| compound | space group | method | formation energy from the elements [eV/atom] | expt. |
|---|---|---|---|---|
| Pd4Cu4Ag | P-1 | r2SCAN meta-GGA | -0.1 | - |
| Zr6RuAl2 | P-62m | r2SCAN meta-GGA | -0.4 | - |
| Sr3AsP | C2/c, No. 15 | r2SCAN+rVV10 | -1.2 | - |
| MgO | P3m1 | r2SCAN meta-GGA | -2.8 | MgO (NaCl type, Fm-3m): formation enthalpy -601.7 kJ/mol (298 K) |
| yttrium titanium fluoride (YTiF7) | P21/c, No. 14 | r2SCAN meta-GGA | -4.0 | - |
| Sc2Cu2In intermetallic | P4/mbm, No. 127 | r2SCAN meta-GGA | -0.4 | - |
| Sc5Mg2Ni2Rh intermetallic | P4/mbm, No. 127 | r2SCAN meta-GGA | -0.4 | - |
| Y4In intermetallic | I4/m, No. 87 | r2SCAN meta-GGA | -0.2 | - |
| SnRbPSe4 | P21/m, No. 11 | r2SCAN+rVV10 | -0.6 | - |
| Rh3InGe2 | P63/mmc | r2SCAN meta-GGA | -0.5 | - |
| Mn3Ge5Br16 | Cm, No. 8 | r2SCAN+U+rVV10 | -0.8 | - |
| Sc3TeSe2 | Immm, No. 71 | r2SCAN meta-GGA | -1.6 | - |
| Ba4GeBr4 | C2/m, No. 12 | r2SCAN+rVV10 | -1.9 | - |
| K2Mg(SeO4)2·6H2O | P21/c | r2SCAN meta-GGA | -1.3 | - |
| C5H4BrNO | Pna21, No. 33 | r2SCAN+rVV10 | -0.2 | - |
| Re2O13S2 | Pbcm, No. 57 | r2SCAN+rVV10 | -1.5 | - |